Simulation summary

compound & space group & system & functional & remark & result \\
\hline
an O vacancy in amorphous In-Ga-Zn oxide (In:Ga:Zn = 1:2:1) & - & mean over sites, Fermi level at the conduction band minimum, against ½O2 & HSE06 & a learned potential made the glass; not checked against measurements & charged-state formation energy (q = +2) 3.98 eV; charged-state formation energy (q = 0) 3.60 eV \\
free-standing Hf$_{0.5}$Zr$_{0.5}$O$_{2}$ slab (parent phase: tetragonal P42/nmc, orientation: (100), cation layers: 8) & - & indexed on a 3.6 × 3.6 × 5.2 Å cell, Hf and Zr in alternate planes, in-plane lattice relaxed, with areas as cut, bare & PBEsol on r2SCAN+rVV10 geometries & not checked against measurements & E$_{rel}$ of the parent crystal (reference: bulk monoclinic P21/c) 106.7 meV per cation \\
Cu2O & Pn-3m & Pt on Cu's site & HSE06 & spin-orbit coupling matters here, and is left out; less sure for a partly filled d or f shell & (0/-1) defect level above the top of the valence band 1.16 eV; (0/-1) defect level below the bottom of the conduction band 0.87 eV \\
short-circuited RuAl/BaTiO$_{3}$/RuAl (001) heterostructure with Ru-terminated RuAl and with BaTiO$_{3}$ in the tetragonal P4mm phase & - & 16 cation planes thick, ending in TiO2 below and BaO above, CsCl-type RuAl strained to fit the film, abrupt single-domain model, at the bottom electrode & RPBE on r2SCAN+rVV10 geometries & the same calculation in r2SCAN+rVV10 missed its lab check; the electrode is strained by up to 5.9%; carriers spilled into the film in r2SCAN+rVV10, so barriers and fields reflect a pinned band edge, not the interface; includes any change in the interface's bonding & change in electron barrier height on polarisation reversal (pointing away from the electrode minus towards it) 0.56 eV \\
bare TiN(100) surface & - & reaction MoOF4 → MoF4* + O*, surface cell area 1.16 nm², p = 10 Pa & transition-state theory on rev-vdW-DF2//r2SCAN+rVV10 & this method missed its lab check on sticking probabilities; the product can fall back, so it assumes a further step that takes 1 s; with estimated vibrations & log10(r$_{net}$ / s⁻¹) per site at 150 °C, competing reactions neglected -12.0; log10(r$_{net}$ / s⁻¹) per site at 250 °C, competing reactions neglected -9.6; log10(r$_{net}$ / s⁻¹) per site at 350 °C, competing reactions neglected -8.1; log10(r$_{net}$ / s⁻¹) per site at 450 °C, competing reactions neglected -7.1 \\
rhodium metal & #225 & relaxed [111] tensile loading at a fixed hydrostatic pressure of −2 GPa, stress and strain measured from equilibrium at that pressure & r2SCAN & run without spin, though a magnetic state lies lower at the highest stress & interatomic distance for the most elongated Rh–Rh neighbor pair under 0% tensile strain 2.694 Å; interatomic distance for the most elongated Rh–Rh neighbor pair under 1% tensile strain 2.710 Å; interatomic distance for the most elongated Rh–Rh neighbor pair under 2.5% tensile strain 2.734 Å; interatomic distance for the most elongated Rh–Rh neighbor pair under 5% tensile strain 2.776 Å; interatomic distance for the most elongated Rh–Rh neighbor pair under 7.5% tensile strain 2.819 Å \\
gas-phase dissociation Mo(O2CH)⁺ → Mo + O2CH⁺ (rearranged) & - & - & ωB97M-V//ωB97X-D3(BJ) & not checked against measurements & ΔE$_{diss}$(0 K) 4.53 eV \\
the reaction (Cp)* → cyclo[CCHCHCHCH]* + H* on Al-terminated Al3Ti(110) & - & - & harmonic transition-state theory on optB88-vdW//rev-vdW-DF2 & the same calculation in rev-vdW-DF2 missed its lab check on barriers & log10 k$_{f}$(200 °C) in s⁻¹ 2.7; log10 k$_{f}$(300 °C) in s⁻¹ 4.4; log10 k$_{f}$(400 °C) in s⁻¹ 5.6; log₁₀(k_−1/s⁻¹), reverse step, per site with θ = 1 for each reacting adsorbate, T = 300 °C 8.0 \\
F⁻ + GaF$_{2}$⁺ ion-pair channel of gas-phase GaF$_{3}$ under electron impact & - & - & B2GP-PLYP-D3(BJ)//ωB97X-D3(BJ) & not checked against measurements & thermodynamic threshold (T = 0 K) 11.02 eV \\
*CH$_{3}$CH(CH$_{3}$)NCHC → *CH$_{3}$C(CH$_{3}$)NCHC + *H on NiSi$_{2}$(111) (Si-terminated) & - & - & r2SCAN+rVV10//rev-vdW-DF2 & not checked against measurements & reaction energy at infinite separation of the adsorbed species 0.79 eV \\
gas-phase reaction TiCp2Me2 + HF → TiCpMe2F + CpH & - & - & ωB97M(2)//PBE0-D3(BJ) & not checked against measurements; the barrier from the reactants' complex may be much higher & one-step barrier height in enthalpy at 298 K with respect to the free reactants 87.8 kJ/mol \\
gas-phase reaction GeHF3 → GeHF2 + F & - & - & PBE0-D3(BJ) & - & bond dissociation energy at 298 K (as an enthalpy) 516.7 kJ/mol; reaction entropy change at 298 K, 1 bar 151 J/(mol K) \\